First-principles data

cubic LaTiO3 (space group Pm-3m), +1.2% biaxial strain in the (001) plane / r²SCAN+rVV10 / calculated VBM–CBM gap: 0.0 eV [experimental value: unstrained LaTiO3 (perovskite): band gap = 0.2 eV (Mott insulator)]
orthorhombic H₂PbSnV₂ (space group Pmm2) / DFT (LDA) / density of states within about 0.2 eV of the Fermi energy: 0.938 states/eV per atom / largest local magnetic moment (spin contribution): 0.010 μ_B
rhombohedral HfNbO₄ (space group R3̄m), uniaxial strain ∥ [0001]: +3.6% / CHGNet 0.3.0 (machine-learned potential) / energy relative to the unstrained structure: 5.648 meV atom⁻¹ / axial stress under uniaxial loading (tensile positive): 4.077 GPa
GeSi2O6 (space group C2), +1.5% shear strain between [010] and [100] / HSE06@PBE / calculated direct band gap: 6.849 eV
monoclinic Se (space group C2/m) / r²SCAN+D3(BJ) (remark: doubtful) / density of states within about 0.2 eV of the Fermi energy: 0.101 states/eV per atom
tetragonal ordered Hf₀.₂Zr₀.₈N (space group I4/m), (100) in-plane biaxial strain of +3.6% / DFT-PBE / cell volume per atom: 13 Å3/atom
Sc4In3GaN8 (space group Pm) / DFT (LDA) (remark: doubtful) / conduction-band effective mass: 0.31 m_0
CoSBr (space group Pmmn) / DFT-PBEsol / calculated VBM–CBM gap: 0.0 eV
orthorhombic AlAuMn₂ (space group Pmmm), (001) in-plane biaxial strain of +1.5% / DFT-r2SCAN / net magnetic moment μ: 1.8 μB per atom
MnFeCo3Ni3 (space group P4mm) / DFT-PBE / net magnetic moment μ: 1.3 μB per atom
orthorhombic ordered RuCl₁.₅Br₁.₅ (space group Amm2), (001) in-plane biaxial strain of +1.6% / DFT-PBE / density of states within about 0.2 eV of the Fermi energy: 0.820 states/eV per atom
tetragonal C₃Hf₂Zr (space group I4/mmm) / DFT-PBEsol / formation energy: -1.0 eV atom⁻¹
monoclinic O₉Pb₃SnTi₂ (space group Cm) / DFT-r2SCAN / formation energy: -2.3 eV atom⁻¹
trigonal LaLuO₃ (space group P3m1), under 8 GPa pressure / DFT-PBE / volumetric strain: -5.751 %
InSb3STe2Se3 (space group Cm) / HSE03 / calculated VBM–CBM gap: 0.3 eV
tetragonal B₄CoIr₁₀Mg₄Ni (space group P4/m), (001) in-plane biaxial strain of -2.4% / MACE-MPA-0 (machine-learned potential) / cell volume per atom: 13 Å3/atom